Computed values

cubic Laves phase TiCo$_{2}$
functional: SCAN+rVV10
electronic density of states near the Fermi level (within about 0.4 eV): 1.285 states/eV per atom

Bi1 La1 Ni1 [No. 194], P$_{\mathrm{Bi}}$, on 1 of 12 sublattice sites
functional: DFT-HSE06
electronic density of states near the Fermi level (within about 0.4 eV): 0.328 states/eV per atom

Cu3Au-type PtNi$_{3}$, Fe$_{\mathrm{Ni}}$, on 1 of 24 sublattice sites
functional: DFT-r2SCAN
electronic density of states near the Fermi level (within about 0.4 eV): 1.067 states/eV per atom
electron spin polarization in an energy window around E$_{F}$: -70.60 %
total magnetic moment per cell: 25.3 μB
largest single-site spin moment (m$_{max}$): 3.280 μB

F6 Mg1 Mo1 [No. 148], Mg$_{\mathrm{Mo}}^{0}$, supercell of 32 atoms
functional: DFT-HSE06
remark: doubtful: the run may have ended in a false, metastable or unconverged electronic or spin state
electronic density of states near the Fermi level (within about 0.4 eV): 0.127 states/eV per atom
electron spin polarization in an energy window around E$_{F}$: 100 %
largest single-site spin moment (m$_{max}$): 0.839 μB